DFT results

We ran r2SCAN with semicore states on a Zn atom (bonded to 4 O at 1.94 to 2.09 Å) in amorphous mixed oxide of indium, gallium and zinc in the atomic proportions 1:1:2 (defect-free, quenched sample 6) (remark: such values missed their lab check; a learned potential made the glass; the sign means little, as η is near 1) and found that its ⁶⁷Zn C_Q is 9.4 MHz.
We ran harmonic transition-state theory on rev-vdW-DF2 on the loss of one F atom from adsorbed CF2O to the Rh(211) surface, leaving CFO* and F* (remark: this method missed its lab check on barriers) and found that its log10 of the forward rate constant in s⁻¹ at 200 °C is 10.8, its log10 of the forward rate constant in s⁻¹ at 300 °C is 11.2, its log10 of the forward rate constant in s⁻¹ at 400 °C is 11.5, its log10 of the backward rate constant in site⁻¹ s⁻¹ at 300 °C and unit coverages is 1.3 and its log10 of the reactive sticking coefficient at 300 °C is 0.0.
When the reaction Si-C + HF → Si-F + H-C of one molecule with one Si-C bond in hydrogen-free a-SiOC containing 9 at.% carbon (Si42C10O64 cell) (at one 1.89 Å bond picked as typical, with the attacked Si bonded to 3 O and 1 C, and the leaving C to 4 Si at angles of 107°, 114° and 117° to the bond, at the transition state) is calculated with r2SCAN+rVV10 (remark: the glass is a bond-switching model), the imaginary frequency ν‡ with the rest of the glass network frozen is 489 cm-1, the interatomic distance from the attacked Si center to the leaving-group C is 2.15 Å, the distance of the molecule's fluorine atom from the attacked silicon atom is 2.05 Å, the F–H distance (F from the molecule, H the transferred atom) is 1.25 Å and the d(C_leaving–H_transferred) is 1.29 Å.
When the removal of one hydrogen atom from an isolated SiH2FCl molecule to leave SiHFCl is calculated with ωB97M-V//ωB97X-D3(BJ) (remark: not checked against measurements), the D_0 is 4.00 eV.
When AlCl3F adsorbed on the Al-terminated Al3Ta(110) surface is calculated with rev-vdW-DF2, the d(Al_ads–Ta_surf), shortest is 2.76 Å, the minimum Al(ads)-Al(surf) bond distance is 2.84 Å, the d(Cl_ads–Al_surf), shortest is 2.31 Å, the d(F_ads–Al_surf), shortest is 1.86 Å, the r_max(Al–Cl), adsorbate-internal bonds is 2.52 Å and the d(Al–F) in the adsorbate is 1.91 Å.
When Os (P63/mmc, no. 194) is calculated with PBEsol on rescaled r2SCAN geometries (remark: not checked against measurements), the area-normalised bulk conductance in the ballistic limit ([0001] direction, 300 K) is 1.45 ×10¹⁵ S/m².
We ran r²SCAN on Cl(i) in cubic Y2O3 (Ia-3, no. 206) (in the lowest form on its migration path) (remark: a rival form or path lies close; not checked against measurements) and found that its lowest of the three principal elastic dipole components, charge -1, Fermi level pinned to the VBM (positive = lattice dilation) is 8.5 eV, its elastic dipole tensor, middle principal component, q = -1, E_F at VBM, positive if the defect expands the lattice is 16.4 eV and its maximum principal elastic dipole, charge -1, E_F − E_VBM = 0 (positive for expansion) is 26.6 eV.
We ran LAK ΔSCF on r2SCAN geometries on an In atom (with a share of the trapped electrons; neighbours O at 2.16, 2.17, 2.26 and 2.28 Å; nearest metal In at 2.93 Å; 3.53 Å from the defect) at interstitial H (charge -1; as a hydroxyl; nearest metals In at 2.6 Å, In at 2.7 Å, In at 3.0 Å, In at 3.2 Å and In at 3.2 Å) in In2O3 (amorphous) (remark: not checked against measurements; a learned potential made the glass; it may ionize in a larger cell; metals trap two of the electrons, and in HSE06 such forms are almost never as stable as charge +1; includes a lasting rearrangement of the glass; without the cell's charged background, about 0.2 eV higher per unit of positive charge) and found that its indium 3d core-level binding energy minus its mean value in the film without defects is -0.26 eV.
When an O atom (bonded to 2 Ga and 1 Zn at 1.80 to 1.99 Å) in amorphous InGaZnO4 generated with a cooling rate of 3 K/ps (defect-free, quenched sample 4) is calculated with LAK on r2SCAN geometries (remark: such values missed their lab check; a learned potential made the glass), the ¹⁷O QCC (C_Q) is 4.97 MHz.
We ran r²SCAN on a Ga atom (bonded to 5 O; 2.36 Å from the defect) at interstitial H (charge -1; as a hydroxyl; nearest metals Ga at 2.4 Å, Zn at 2.4 Å, Zn at 2.7 Å, Zn at 3.1 Å and Zn at 3.2 Å) in amorphous Ga-Zn oxide (Ga:Zn = 1:1) (remark: not checked against measurements; a learned potential made the glass; metals trap two of the electrons, and in HSE06 such forms are almost never as stable as charge +1; includes a lasting rearrangement of the glass; without the cell's charged background, about 0.2 eV higher per unit of positive charge; with the core hole its sign may differ) and found that its initial-state Ga 1s binding energy relative to the average for gallium in the defect-free film is -0.17 eV and its ΔE_B(Ga 1s, initial state) with respect to the same site in the defect-free cell is 0.17 eV.
When an isolated pair of neutral Ba and Bi atoms (lowest electronic state found, head-on collision, by centre-of-mass energy) is calculated with scalar-relativistic ωB97M-V (remark: not checked against measurements; lacks spin-orbit coupling, which matters here), the minimum internuclear distance at a collision energy of 1 eV is 2.417 Å, the minimum internuclear distance at a collision energy of 3 eV is 2.265 Å, the minimum internuclear distance at a collision energy of 10 eV is 2.007 Å, the minimum internuclear distance at a collision energy of 30 eV is 1.708 Å and the minimum internuclear distance at a collision energy of 100 eV is 1.363 Å.
We ran ωB97X-D3(BJ) on gaseous MoCp(OMe) (name: (cyclopentadienyl)(methoxo)molybdenum) and found that its Mo Hirshfeld charge is 0.41 e, its Hirshfeld charge on the Cp ligand is -0.20 e, its Hirshfeld charge of the OMe group is -0.20 e, its Mo Hirshfeld spin population is 1.77, its Hirshfeld α − β electron population of the cyclopentadienyl ligand is 0.19 and its sum of Hirshfeld atomic spin populations over the methoxo ligand is 0.04.